Task: estimate the r2SCAN+rVV10 shifted to the HSE06 gap result for C5H17N2NaO11P2 (P-1).
Answer: index of refraction at 18° to the b-axis for a wavelength of 589 nm 1.54, refractive index at 589 nm at 25° to the c axis 1.64 and refractive index for 589 nm light polarised at an angle of 31° to the a-axis 1.65

Task: estimate the r2SCAN+rVV10 shifted to the HSE06 gap result for Na2InSn2Cl7 (Imm2).
Answer: refractive index at 589 nm for light polarized along a 2.31, RI at 589 nm (along b) 2.03 and RI at 589 nm (along c) 2.09

Q: What does r2SCAN shifted to the HSE06 gap give for thallium neptunium niobium oxide (TlNpNbO6) (P-31c)?
A: The refractive index for 589 nm light polarised normal to the c axis is 2.32 and the RI at 589 nm (along c) is 2.08.

Task: estimate the r2SCAN+rVV10 shifted to the HSE06 gap result for RbInSb (C2/m).
Answer: refractive index for 589 nm light polarised at an angle of 45° to the a-axis 3.10, refractive index at 589 nm at 13° to the c axis 4.02 and RI at 589 nm (along b) 4.12

Task: estimate the r2SCAN shifted to the HSE06 gap result for thallium molybdenum oxide (Tl2Mo7O22) (C2/c).
Answer: RI at 589 nm (along b) 2.24, refractive index for 589 nm light polarised at an angle of 10° to the a-axis 2.25 and refractive index at 589 nm nearly normal to the ab plane 2.34

Q: What does r2SCAN shifted to the HSE06 gap + SOC give for GaPoBr (Pnnm)?
A: The refractive index at 589 nm for light polarized along a is 3.41, the RI at 589 nm (along b) is 2.83 and the RI at 589 nm (along c) is 3.86.

Q: What does r2SCAN+U+rVV10 shifted to the HSE06 gap give for V6O5F19 (P1)?
A: The index of refraction at 45° to the b-axis for a wavelength of 589 nm is 1.84, the refractive index along c* at a wavelength of 589 nm is 1.90 and the refractive index for 589 nm light polarised at an angle of 44° to the a-axis is 1.93.

Task: estimate the r2SCAN shifted to the HSE06 gap result for rubidium calcium bismuth oxide (Rb3Ca2BiO6) (C2/m).
Answer: refractive index along c* at a wavelength of 589 nm 1.90, refractive index at 589 nm for light polarized along a 1.96 and RI at 589 nm (along b) 1.97

Task: estimate the r2SCAN+rVV10 shifted to the HSE06 gap result for cesium thallium selenide (CsTl3Se2) (C2/m).
Answer: n(589 nm) for E ⊥ bc 3.40, RI at 589 nm (along b) 3.73 and RI at 589 nm (along c) 3.88

Q: What does r2SCAN+rVV10 shifted to the HSE06 gap give for cesium lanthanum uranium sulfide (Cs3La2US6) (C2/m)?
A: The refractive index for 589 nm light polarised at an angle of 4° to the a-axis is 1.99, the RI at 589 nm (along b) is 2.08 and the refractive index at 589 nm nearly normal to the ab plane is 2.17.

Q: What does r2SCAN+rVV10 shifted to the HSE06 gap give for LuO2H2Br (P21/m)?
A: The n(589 nm) nearly ⊥ bc is 1.88, the RI at 589 nm (along b) is 1.96 and the refractive index at 589 nm at 6° to the c axis is 1.98.

Task: estimate the r2SCAN+U shifted to the HSE06 gap result for neodymium nickel manganese oxide (Nd2NiMnO6) (P21/c).
Answer: refractive index at 589 nm at 24° to the c axis 2.46, RI at 589 nm (along b) 2.49 and refractive index for 589 nm light polarised at an angle of 11° to the a-axis 2.50

Task: estimate the r2SCAN shifted to the HSE06 gap result for sodium gadolinium palladium oxide (NaGdPdO3) (C2/m).
Answer: refractive index at 589 nm at 6° to the c axis 2.15, n(589 nm) nearly ⊥ bc 2.35 and RI at 589 nm (along b) 2.62

Q: What does r2SCAN+rVV10 shifted to the HSE06 gap give for Ca2Fr3I2Cl5 (I4/mmm)?
A: The refractive index for 589 nm light polarised normal to the c axis is 1.78 and the RI at 589 nm (along c) is 1.80.

Q: What does r2SCAN+U shifted to the HSE06 gap give for thallium zinc chromium fluoride (Tl3Zn2CrF9) (C2/m)?
A: The RI at 589 nm (along c) is 1.83, the RI at 589 nm (along b) is 1.83 and the n(589 nm) for E ⊥ bc is 1.85.

Task: estimate the r2SCAN shifted to the HSE06 gap result for Zr2PdPtSn2 intermetallic (Pm).
Answer: n(589 nm) nearly ⊥ bc 5.78, RI at 589 nm (along b) 5.84 and refractive index at 589 nm at 3° to the c axis 5.93

Task: estimate the r2SCAN+U+rVV10 shifted to the HSE06 gap result for MnHCl4 (C2/c).
Answer: RI at 589 nm (along b) 1.73, refractive index for 589 nm light polarised at an angle of 20° to the a-axis 1.88 and refractive index at 589 nm at 25° to the c axis 2.34

Task: estimate the r2SCAN+U+rVV10 shifted to the HSE06 gap result for CrN4H12ICl2 (C2/m).
Answer: refractive index at 589 nm at 34° to the c axis 1.74, RI at 589 nm (along b) 1.75 and refractive index for 589 nm light polarised at an angle of 15° to the a-axis 1.84

Q: What does r2SCAN+U shifted to the HSE06 gap give for V4O3F9 (P1)?
A: The refractive index at 589 nm at 3° to the c axis is 1.65, the refractive index for 589 nm light polarised at an angle of 20° to the a-axis is 1.93 and the index of refraction at 21° to the b-axis for a wavelength of 589 nm is 2.02.

Q: What does r2SCAN shifted to the HSE06 gap give for Rb3EuB2O6 (Pnnm)?
A: The refractive index at 589 nm for light polarized along a is 1.73, the RI at 589 nm (along b) is 1.79 and the RI at 589 nm (along c) is 1.96.

Task: estimate the r2SCAN shifted to the HSE06 gap result for barium tin oxide (Ba2Sn3O8) (C2/m).
Answer: refractive index for 589 nm light polarised at an angle of 3° to the a-axis 1.86, refractive index at 589 nm nearly normal to the ab plane 1.88 and RI at 589 nm (along b) 1.89

Q: What does r2SCAN+rVV10 shifted to the HSE06 gap give for HfSe2O8 (P-3m1)?
A: The refractive index for 589 nm light polarised normal to the c axis is 1.77 and the RI at 589 nm (along c) is 1.81.

Q: What does r2SCAN+U shifted to the HSE06 gap give for cobalt manganese scandium oxide (CoMnSc2O6) (P21/c)?
A: The refractive index at 589 nm at 18° to the c axis is 2.44, the refractive index for 589 nm light polarised at an angle of 15° to the a-axis is 2.53 and the RI at 589 nm (along b) is 2.58.

Q: What does r2SCAN shifted to the HSE06 gap give for calcium zirconium nitride (CaZrN2) (R-3m)?
A: The refractive index for 589 nm light polarised normal to the c axis is 3.46 and the RI at 589 nm (along c) is 3.23.